Q: What does HSE06 give for Sr_Hf in monoclinic HfO2 (total magnetization (μB): 0 for q = 0, 1 for q = -1, metastable minimum for q = -1) (remark: one charge is never the lowest (negative U))?
A: The transition level above valence band (0/-1) is 1.70 eV and the transition level below conduction band (0/-1) is 4.02 eV.